* Si₀.₅Ge₀.₅(100)-2×1 surface with one hydrogen atom bonded to each end of every dimer, SiCl4 adsorbed, 1.22 nm² cell: ωB97M-V//r²SCAN+rVV10 (remark: not checked against measurements; one random arrangement of the alloy) energy change on adsorption of the intact molecule (negative if bound) -0.43 eV
* Cu native-oxide surrogate, Cu₂O(100) with 5.6 bridging OH per square nanometer, reaction O-H* + HfCl4 → O-HfCl3* + HCl at a full inhibitor layer of bis(dimethylamino)dimethylsilane (bound by SiMe2(NMe2)2 + H* → SiC4H12N* + C2H7N; 1.4 per nm²), less one molecule per cell,, 1.43 nm² cell, gas at 10 Pa: transition-state theory on rev-vdW-DF2//r²SCAN+rVV10 (remark: not checked against measurements; from a constrained structure, not a true saddle; the true top may be higher; with estimated vibrations) log10 of net reaction events per site per second at 150 °C, disregarding competing reactions 4.2, log10 of net reaction events per site per second at 250 °C, disregarding competing reactions 4.1, log10 of net reaction events per site per second at 350 °C, disregarding competing reactions 4.1
* a-Al₂O₃ with an OH site density of 7.2 sites/nm², reaction O-H* + InCp → O-In* + CpH (InCp = (cyclopentadienyl)indium) at a full inhibitor layer of aniline (bound by aniline + OH* → C6H6N* + H2O; 4.5 per nm²), 1.11 nm² cell, gas at 10 Pa: transition-state theory on HSE06-D3(BJ)//r²SCAN+rVV10 (remark: not checked against measurements; one patch of a glass that a learned potential made; the slab has a lower form; with estimated vibrations) log10 of net reaction events per site per second at 150 °C, disregarding competing reactions -19.1, log10 of net reaction events per site per second at 250 °C, disregarding competing reactions -15.4, log10 of net reaction events per site per second at 350 °C, disregarding competing reactions -12.9
* clean TiN(100), reaction [C2H5O]* + Ru(chd)(CO)3 → [C2H5O]Ru(chd)(CO)2* + CO (Ru(chd)(CO)3 = tricarbonyl(1,3-cyclohexadiene)ruthenium) at a full inhibitor layer of ethanol (bound by EtOH → C2H5O* + ½ H2; 6.7 per nm²), less one molecule per cell,, 1.78 nm² cell, gas at 10 Pa: transition-state theory on rev-vdW-DF2//r²SCAN+rVV10 (remark: not checked against measurements; from a constrained structure, not a true saddle; the final products' energy is unknown; with estimated vibrations) log10 of net reaction events per site per second at 150 °C, disregarding competing reactions -42.5, log10 of net reaction events per site per second at 250 °C, disregarding competing reactions -34.9, log10 of net reaction events per site per second at 350 °C, disregarding competing reactions -29.7
* wurtzite CoO(0001) with 5.7 bridging OH per nm² (a model of cobalt's native oxide), reaction [C4H9O3P]H* + HfCl4 → [C4H9O3P]HfCl3* + HCl at a full inhibitor layer of butylphosphonic acid (bound by BuPO3H2 → PC4H10O3* + H*; 2.8 per nm²), 1.40 nm² cell, gas at 10 Pa: transition-state theory on r²SCAN+rVV10 (remark: not checked against measurements; a chelated product may be lower; the rate leaves out the wait in a deeper state, so may be far too fast; with estimated vibrations) EA (Arrhenius) for volatile product desorption at 250 °C 0.43 eV, log₁₀ of the Arrhenius prefactor for desorption of the gaseous reaction product, in s⁻¹, at 250 °C 15.9, 250 °C desorption rate constant of the gaseous product, as log10(k/s⁻¹) 11.8
* Si₃N₄ (amorphous, 4.3 F and 4.3 NH per nm² of surface), reaction N-H* + Ru(PhEt)(Et-chd) → N-Ru(PhEt)(Et-chd·H)* (Ru(PhEt)(Et-chd) = (1-ethyl-1,4-cyclohexadiene)(ethylbenzene)ruthenium), 1.16 nm² cell: rev-vdW-DF2//r²SCAN+rVV10 (remark: r2SCAN+rVV10 missed its lab check on barriers; a lower path may exist; its edge-sharing tetrahedra may be unusually reactive; one patch of a glass that a learned potential made; the saddle may be that of another motion; the slab has a lower form) energy of the transition state with respect to the separated reactants 0.79 eV
* (2×2) oxygen-covered Ru(0001) surface (¼ ML in threefold hcp sites), MoCl5 adsorbed on a full inhibitor layer of aniline (bound by aniline → C6H6N* + ½ H2; 4.0 per nm²), less one molecule per cell,, 1.76 nm² cell, gas at 10 Pa: transition-state theory on r²SCAN+rVV10 (remark: not checked against measurements; with estimated vibrations) log10 of the equilibrium fractional coverage of the molecular (non-dissociated) precursor state at 400 °C, ignoring its reactions 0.0
* amorphous Ta₂O₅ with 4.7 OH per nm² after RuCpEt(CO)2 chemisorption by O-H* + RuCpEt(CO)2 → O-Ru(C₅H₅)(CO)₂* + C₂H₆, reaction Ru(C5H5)(CO)2* + H2 → RuH(C5H5)(CO)2* + H* (with that H on an atom that held the fragment, and then RuC7H6O2 leaves to the gas), 1.27 nm² cell: r²SCAN+rVV10 (remark: one patch of a glass that a learned potential made; the slab has a lower form) Bader charge of the reacting O atom at the transition state -1.24 e, Bader charge of the reacting Ru atom at the transition state 0.92 e
* clean tungsten (110) surface, reaction C6H6N* + H2 → aniline + H* at a full inhibitor layer of aniline (bound by aniline → C6H6N* + ½ H2; 2.7 per nm²), 1.48 nm² cell, gas at 10 Pa: transition-state theory on r²SCAN+rVV10 (remark: this method missed its lab check on layers' densities and losses; the loss may only thin the layer) log10 of net reaction events per site per second at 150 °C, disregarding competing reactions -24.5, log10 of net reaction events per site per second at 250 °C, disregarding competing reactions -16.0, log10 of net reaction events per site per second at 350 °C, disregarding competing reactions -10.3, log10 of net reaction events per site per second at 450 °C, disregarding competing reactions -6.9
* disordered RuO₂/Ru(0001) with 3.8 OH nm⁻², a stand-in for ruthenium's native oxide, reaction O-H* + Hf(NMe2)4 → O-Hf(NMe2)3* + HNMe2 (Hf(NMe2)4 = tetrakis(dimethylamido)hafnium) at a full inhibitor layer of acetylacetone (enol) (bound by Hacac + OH* → C5H7O2* + H2O; 2.5 per nm²), less one molecule per cell,, 1.57 nm² cell, gas at 10 Pa: transition-state theory on rev-vdW-DF2//r²SCAN+rVV10 (remark: not checked against measurements; an unconfirmed saddle; its electronic state is in doubt; one patch of a glass that a learned potential made; other bonds change too; with estimated vibrations) log10 of net reaction events per site per second at 150 °C, disregarding competing reactions 4.1, log10 of net reaction events per site per second at 250 °C, disregarding competing reactions 3.9, log10 of net reaction events per site per second at 350 °C, disregarding competing reactions 2.9
* Ge(100)-(2×1), with one H on each dimer atom versus methylated amorphous SiO2 (a model of SiOCH), with 2.8 Si-CH3 and 1.4 OH per nm², initial uptake of bis(ethylcyclopentadienyl)ruthenium with no inhibitor, precursor at 10 Pa: transition-state theory on optB88-vdW//r²SCAN+rVV10 (no better than guessing on published processes) (remark: r2SCAN+rVV10 missed its lab check on sticking probabilities; first steps on ideal surfaces, not a film's selectivity; one patch of a glass that a learned potential made; the slab may have a lower form; this approach missed its lab check on selectivity; uptake on SiOCH may be too high) log10 uptake selectivity (rate on H-terminated Ge over rate on SiOCH) at 250 °C 0.8, log10 uptake selectivity (rate on H-terminated Ge over rate on SiOCH) at 350 °C 0.8
* bare Cu(111), tris(acetylacetonato)rhodium adsorbed, 1.48 nm² cell: transition-state theory on r²SCAN+rVV10 (remark: a lower, reacted state exists) Arrhenius activation energy for molecular desorption (250 °C) 0.91 eV, log10 of the attempt frequency for molecular desorption in s⁻¹ at 250 °C 19.3, log10[k_des,mol (s⁻¹)] at 150 °C 8.5, log10[k_des,mol (s⁻¹)] at 250 °C 10.5, log10[k_des,mol (s⁻¹)] at 350 °C 11.9, log10[k_des,mol (s⁻¹)] at 450 °C 12.9
* clean rhodium (111) surface, reaction MoO2Cl2 → MoO2Cl* + Cl* at a full inhibitor layer of butanethiol (bound by BuSH → C4H9S* + ½ H2; 7.0 per nm²), 0.99 nm² cell, gas at 10 Pa: transition-state theory on rev-vdW-DF2//r²SCAN+rVV10 (remark: not checked against measurements; a product has no bond to the surface, and might desorb; an inhibitor lifts off the surface, over an unknown barrier; an unconfirmed saddle; includes a rearrangement of the surface; its electronic state is in doubt; r2SCAN+rVV10's magnetism here may be an artefact; the inhibitors move aside, over an unknown barrier; the product can fall back, so it assumes a further step that takes 1 s; with estimated vibrations) log10 of net reaction events per site per second at 250 °C, disregarding competing reactions -14.7, log10 of net reaction events per site per second at 400 °C, disregarding competing reactions -14.3, log10 of net reaction events per site per second at 550 °C, disregarding competing reactions -14.1
* hydroxylated h-La₂O₃(0001) with 10.0 OH nm⁻², HfCl4 adsorbed on a full inhibitor layer of aniline (bound by aniline + OH* → C6H6N* + H2O; 3.3 per nm²), less one molecule per cell,, 1.20 nm² cell, gas at 10 Pa: transition-state theory on rev-vdW-DF2//r²SCAN+rVV10 (remark: not checked against measurements; the slab has a lower form; the surface has many forms, and lower ones may exist; with estimated vibrations) log10 of the equilibrium fractional coverage of the molecular (non-dissociated) precursor state at 250 °C, ignoring its reactions -1.3
* clean molybdenum (110) surface, reaction [C4H7O]* + MoF6 → F* + [C4H7O]MoF5* at a full inhibitor layer of butanal (bound by butanal → C4H7O* + ½ H2; 5.9 per nm²), 1.54 nm² cell: r²SCAN+rVV10 (remark: not checked against measurements; other bonds change too) energy of the adsorbed products relative to the separated reactants -1.14 eV
* a-SiO₂ with an OH site density of 4.1 sites/nm², reaction [C8H17O3P]H* + Hf(NMe2)4 → [C8H17O3P]Hf(NMe2)3* + HNMe2 (Hf(NMe2)4 = tetrakis(dimethylamido)hafnium) at a full inhibitor layer of octylphosphonic acid (bound by OctPO3H2 + OH* → PC8H18O3* + H2O; 4.1 per nm²), 1.45 nm² cell, gas at 10 Pa: transition-state theory on r²SCAN+rVV10 (remark: not checked against measurements; one patch of a glass that a learned potential made; the slab has a lower form; with estimated vibrations) Arrhenius activation energy Ea with the adsorbed state as initial state, T = 250 °C 1.87 eV, log10 of the prefactor of the reaction from the adsorbed state in s⁻¹ at 250 °C 9.9, log10 of the forward rate constant from the adsorbed state (s⁻¹) at 250 °C -8.1, log10 of the reaction probability per impingement at T = 250 °C -20.5
* clean NiAl(110), reaction Hf(MeCp)2Me(OMe) → C14H19HfO* + H* (by C-H scission; Hf(MeCp)2Me(OMe) = methoxo(methyl)bis(methylcyclopentadienyl)hafnium), 0.92 nm² cell: r²SCAN+rVV10 (remark: this method missed its lab check on barriers) activation barrier from the adsorbed state 0.95 eV, energy of the transition state with respect to the separated reactants -0.22 eV
* amorphous WO3 with 4.1 OH per nm² (a model of tungsten's native oxide), carrying the product of Mo(C6H6)2 → Mo(C6H6)* + C6H6, H2 adsorbed, 1.46 nm² cell: HSE06-D3(BJ)//r²SCAN+rVV10 (remark: not checked against measurements; one patch of a glass that a learned potential made; the precursor's own reaction is doubtful) energy change on adsorption of the intact molecule (negative if bound) -0.12 eV
* hydroxylated monoclinic ZrO2(-111), with 4.5 bridging OH per nm², carrying the product of O-H* + Ru(cymene)(chd) → O-Ru(cymene)(chd·H)*, reaction Ru(cymene)(chd·H)* + H2 → Ru(chd·H)(H2)* + cymene (with the co-reactant's H-H bond parted), 1.33 nm² cell: r²SCAN+rVV10 length of the new Ru-H bond in the product 1.54 Å
* amorphous MoO₃ slab with a surface OH density of 4.1 per nm², modeling the native oxide on molybdenum, H2 adsorbed on a full inhibitor layer of acetic acid (bound by AcOH + OH* → C2H3O2* + H2O; 4.1 per nm²), 1.46 nm² cell: r²SCAN+rVV10 (remark: one patch of a glass that a learned potential made; the reference surface relaxed to a lower form) minimum H(molecule)–O(surface) distance 2.68 Å, total Bader charge of the adsorbed molecule 0.00 e
* bare NiSi(010), in the setting Pnma, whose b is the shortest axis, reaction [C4H9S]* + Ru(tmm)(CO)3 → [C4H9S]Ru(tmm)(CO)2* + CO (Ru(tmm)(CO)3 = tricarbonyl(trimethylenemethane)ruthenium) at a full inhibitor layer of butanethiol (bound by BuSH → C4H9S* + H*; 4.4 per nm²), less one molecule per cell,, 1.13 nm² cell: rev-vdW-DF2//r²SCAN+rVV10 (remark: not checked against measurements; a spectator ligand has slipped on or left its metal; from a constrained structure, not a true saddle; the products lie above the transition state; the reference layer relaxed to a lower form; the slab has a lower form) energy of the transition state with respect to the separated reactants 2.33 eV
* a-TiO₂ with an OH site density of 4.1 sites/nm², reaction O-H* + Mo(C6H6)2 → O-Mo(C6H6)(C6H6·H)*, 1.46 nm² cell: r²SCAN+rVV10 (remark: this method missed its lab check on barriers; a lower path may exist; an electron probably moves on adsorption; one patch of a glass that a learned potential made; the adsorbed molecule is an ion; the path was followed in a higher electronic state) activation barrier from the adsorbed state 1.63 eV
* amorphous HfO2 with 6.7 OH per nm², reaction O-H* + Hf(NMe2)4 → O-Hf(NMe2)3* + HNMe2 (Hf(NMe2)4 = tetrakis(dimethylamido)hafnium) at a full inhibitor layer of dichlorodimethylsilane (bound by SiMe2Cl2 + H* → SiC2H6Cl* + HCl; 3.3 per nm²), less one molecule per cell,, 1.19 nm² cell, gas at 10 Pa: transition-state theory on rev-vdW-DF2//r²SCAN+rVV10 (remark: not checked against measurements; one patch of a glass that a learned potential made; the top may be a constrained point on the way into the layer; with estimated vibrations) log10 of net reaction events per site per second at 150 °C, disregarding competing reactions -6.2, log10 of net reaction events per site per second at 250 °C, disregarding competing reactions -6.3, log10 of net reaction events per site per second at 350 °C, disregarding competing reactions -6.3
* hydroxylated rutile SnO₂(110) with terminal and bridging OH at 4.7 and 4.7 per nm² respectively, reaction O-H* + HfCl4 → O-HfCl3* + HCl, 1.29 nm² cell: r²SCAN+rVV10 (remark: sensitive to the slab's thickness) dTS(H–Cl) of the bond formed in the reaction 1.70 Å, dTS(Hf–O) of the bond formed in the reaction 2.04 Å, dTS(O–H) of the bond cleaved in the reaction 1.08 Å, dTS(Hf–Cl) of the bond cleaved in the reaction 3.24 Å, lower bound for the imaginary normal-mode frequency of the first-order saddle point 68 cm⁻¹, zero-point correction to the activation energy measured from the separated reactants -0.08 eV
* bare TaN(100), cubic phase, distorted, reaction MoCl5 → MoCl4* + Cl* at a full inhibitor layer of butylphosphonic acid (bound by BuPO3H2 → PC4H10O3* + ½ H2; 5.2 per nm²), less one molecule per cell,, 1.54 nm² cell: optB88-vdW//r²SCAN+rVV10 (remark: not checked against measurements; its electronic state is in doubt; the ideal slab's distortion is peculiar to this cell; the reference layer relaxed to a lower form; the top may be a constrained point on the way into the layer) energy of the transition state with respect to the separated reactants -1.06 eV, shift of the transition-state energy by the inhibitor, inhibited less uninhibited surface, each at its best site 5.68 eV